Calculated properties

We ran PBE+D3(BJ) on Mo substituting for W (next to 5 S and 1 Se) in W3S5Se (Cm) (1 in 9) and found that its substitution energy E_sub is -0.24 eV.
When Cl substituting for Se in In2SeS (R3m) (1 in 7) is calculated with LDA (remark: doubtful: it includes the strain energy of another functional's geometry), the substitution energy E_sub is -0.03 eV.
When Ga substituting for Si (10-fold site) in CoNiSi4 (R-3m) (1 in 16) is calculated with MACE-MPA-0 (machine-learned potential), the substitution energy E_sub is 0.30 eV.
We ran PBEsol on Al substituting for Ga in BeTa3Ga (C2/m) (1 in 6) and found that its substitution energy E_sub is 0.36 eV.